Calculated properties

gaseous Mo(NtBu)2(NMe2)2, name: bis(tert-butylimido)bis(dimethylamido)molybdenum
functional: binary-encounter-Bethe (BEB) theory on G0W0 levels//ωB97X-D3(BJ)
remark: not checked against measurements
total ionisation cross section σ_ion for 50 eV electrons: 49.9 Å²
total ionisation cross section σ_ion for 70 eV electrons: 52.5 Å²
total ionisation cross section σ_ion for 100 eV electrons: 50.8 Å²
total ionisation cross section σ_ion for 200 eV electrons: 40.0 Å²
total ionisation cross section σ_ion for 500 eV electrons: 23.4 Å²
total ionisation cross section σ_ion for 1000 eV electrons: 14.1 Å²

gaseous TaI4, name: tantalum tetraiodide
functional: binary-encounter-Bethe (BEB) theory on G0W0 levels//ωB97X-D3(BJ)
remark: not checked against measurements
total ionisation cross section σ_ion for 50 eV electrons: 27.5 Å²
total ionisation cross section σ_ion for 70 eV electrons: 26.9 Å²
total ionisation cross section σ_ion for 100 eV electrons: 24.5 Å²
total ionisation cross section σ_ion for 200 eV electrons: 17.7 Å²
total ionisation cross section σ_ion for 500 eV electrons: 9.72 Å²
total ionisation cross section σ_ion for 1000 eV electrons: 5.73 Å²

gaseous SnCp, name: (cyclopentadienyl)tin
functional: binary-encounter-Bethe (BEB) theory on G0W0 levels//ωB97X-D3(BJ)
remark: not checked against measurements
total ionisation cross section σ_ion for 50 eV electrons: 17.4 Å²
total ionisation cross section σ_ion for 70 eV electrons: 17.5 Å²
total ionisation cross section σ_ion for 100 eV electrons: 16.4 Å²
total ionisation cross section σ_ion for 200 eV electrons: 12.3 Å²
total ionisation cross section σ_ion for 500 eV electrons: 6.98 Å²
total ionisation cross section σ_ion for 1000 eV electrons: 4.17 Å²

gaseous InMe, name: methylindium
functional: binary-encounter-Bethe (BEB) theory on G0W0 levels//ωB97X-D3(BJ)
remark: not checked against measurements
total ionisation cross section σ_ion for 50 eV electrons: 8.21 Å²
total ionisation cross section σ_ion for 70 eV electrons: 8.44 Å²
total ionisation cross section σ_ion for 100 eV electrons: 8.09 Å²
total ionisation cross section σ_ion for 200 eV electrons: 6.44 Å²
total ionisation cross section σ_ion for 500 eV electrons: 3.88 Å²
total ionisation cross section σ_ion for 1000 eV electrons: 2.39 Å²

gaseous TaMeCl, name: chloro(methyl)tantalum
functional: binary-encounter-Bethe (BEB) theory on G0W0 levels//ωB97X-D3(BJ)
remark: not checked against measurements; a ground state's spin is unsure
total ionisation cross section σ_ion for 50 eV electrons: 13.0 Å²
total ionisation cross section σ_ion for 70 eV electrons: 13.2 Å²
total ionisation cross section σ_ion for 100 eV electrons: 12.4 Å²
total ionisation cross section σ_ion for 200 eV electrons: 9.49 Å²
total ionisation cross section σ_ion for 500 eV electrons: 5.41 Å²
total ionisation cross section σ_ion for 1000 eV electrons: 3.24 Å²

gaseous Ti(NEt2)4, name: tetrakis(diethylamido)titanium
functional: binary-encounter-Bethe (BEB) theory on Hartree-Fock orbitals with an ωB97M-V threshold
remark: not checked against measurements
total ionisation cross section σ_ion for 50 eV electrons: 51.8 Å²
total ionisation cross section σ_ion for 70 eV electrons: 55.4 Å²
total ionisation cross section σ_ion for 100 eV electrons: 54.2 Å²
total ionisation cross section σ_ion for 200 eV electrons: 43.2 Å²
total ionisation cross section σ_ion for 500 eV electrons: 25.4 Å²
total ionisation cross section σ_ion for 1000 eV electrons: 15.4 Å²

gaseous Mo(CO)5(thf), name: pentacarbonyl(tetrahydrofuran)molybdenum
functional: binary-encounter-Bethe (BEB) theory on Hartree-Fock orbitals with an ωB97M-V threshold
remark: not checked against measurements
total ionisation cross section σ_ion for 50 eV electrons: 25.8 Å²
total ionisation cross section σ_ion for 70 eV electrons: 28.5 Å²
total ionisation cross section σ_ion for 100 eV electrons: 28.8 Å²
total ionisation cross section σ_ion for 200 eV electrons: 24.1 Å²
total ionisation cross section σ_ion for 500 eV electrons: 14.8 Å²
total ionisation cross section σ_ion for 1000 eV electrons: 9.12 Å²

gaseous RuCp(allyl), name: (allyl)(cyclopentadienyl)ruthenium
functional: binary-encounter-Bethe (BEB) theory on G0W0 levels//ωB97X-D3(BJ)
remark: not checked against measurements
total ionisation cross section σ_ion for 50 eV electrons: 27.6 Å²
total ionisation cross section σ_ion for 70 eV electrons: 28.6 Å²
total ionisation cross section σ_ion for 100 eV electrons: 27.6 Å²
total ionisation cross section σ_ion for 200 eV electrons: 21.7 Å²
total ionisation cross section σ_ion for 500 eV electrons: 12.6 Å²
total ionisation cross section σ_ion for 1000 eV electrons: 7.64 Å²

gaseous Ge(dmae)2, name: bis(2-dimethylaminoethoxo)germanium
functional: binary-encounter-Bethe (BEB) theory on G0W0 levels//ωB97X-D3(BJ)
remark: not checked against measurements
total ionisation cross section σ_ion for 50 eV electrons: 34.6 Å²
total ionisation cross section σ_ion for 70 eV electrons: 36.6 Å²
total ionisation cross section σ_ion for 100 eV electrons: 35.6 Å²
total ionisation cross section σ_ion for 200 eV electrons: 28.3 Å²
total ionisation cross section σ_ion for 500 eV electrons: 16.6 Å²
total ionisation cross section σ_ion for 1000 eV electrons: 10.1 Å²

gaseous FeCpMe(CO)2, name: dicarbonyl(cyclopentadienyl)(methyl)iron
functional: binary-encounter-Bethe (BEB) theory on Hartree-Fock orbitals with an ωB97M-V threshold
remark: not checked against measurements
total ionisation cross section σ_ion for 50 eV electrons: 19.0 Å²
total ionisation cross section σ_ion for 70 eV electrons: 20.9 Å²
total ionisation cross section σ_ion for 100 eV electrons: 21.1 Å²
total ionisation cross section σ_ion for 200 eV electrons: 17.9 Å²
total ionisation cross section σ_ion for 500 eV electrons: 11.1 Å²
total ionisation cross section σ_ion for 1000 eV electrons: 6.87 Å²

gaseous Ru(acac)(CO), name: (acetylacetonato)(carbonyl)ruthenium
functional: binary-encounter-Bethe (BEB) theory on G0W0 levels//ωB97X-D3(BJ)
remark: not checked against measurements
total ionisation cross section σ_ion for 50 eV electrons: 24.4 Å²
total ionisation cross section σ_ion for 70 eV electrons: 26.1 Å²
total ionisation cross section σ_ion for 100 eV electrons: 25.8 Å²
total ionisation cross section σ_ion for 200 eV electrons: 21.1 Å²
total ionisation cross section σ_ion for 500 eV electrons: 12.7 Å²
total ionisation cross section σ_ion for 1000 eV electrons: 7.76 Å²

gaseous TeMe(OSiMe3), name: methyl(trimethylsiloxo)tellurium
functional: binary-encounter-Bethe (BEB) theory on G0W0 levels//ωB97X-D3(BJ)
remark: not checked against measurements
total ionisation cross section σ_ion for 50 eV electrons: 22.6 Å²
total ionisation cross section σ_ion for 70 eV electrons: 23.4 Å²
total ionisation cross section σ_ion for 100 eV electrons: 22.3 Å²
total ionisation cross section σ_ion for 200 eV electrons: 17.2 Å²
total ionisation cross section σ_ion for 500 eV electrons: 9.84 Å²
total ionisation cross section σ_ion for 1000 eV electrons: 5.91 Å²

gaseous MoCpCl(CO)3, name: tricarbonylchloro(cyclopentadienyl)molybdenum
functional: binary-encounter-Bethe (BEB) theory on G0W0 levels//ωB97X-D3(BJ)
remark: not checked against measurements
total ionisation cross section σ_ion for 50 eV electrons: 28.0 Å²
total ionisation cross section σ_ion for 70 eV electrons: 29.9 Å²
total ionisation cross section σ_ion for 100 eV electrons: 29.3 Å²
total ionisation cross section σ_ion for 200 eV electrons: 23.7 Å²
total ionisation cross section σ_ion for 500 eV electrons: 14.1 Å²
total ionisation cross section σ_ion for 1000 eV electrons: 8.60 Å²

gaseous AlMe(O2CH), name: (formato)(methyl)aluminium
functional: binary-encounter-Bethe (BEB) theory on G0W0 levels//ωB97X-D3(BJ)
remark: not checked against measurements
total ionisation cross section σ_ion for 50 eV electrons: 10.5 Å²
total ionisation cross section σ_ion for 70 eV electrons: 11.2 Å²
total ionisation cross section σ_ion for 100 eV electrons: 10.9 Å²
total ionisation cross section σ_ion for 200 eV electrons: 8.80 Å²
total ionisation cross section σ_ion for 500 eV electrons: 5.24 Å²
total ionisation cross section σ_ion for 1000 eV electrons: 3.19 Å²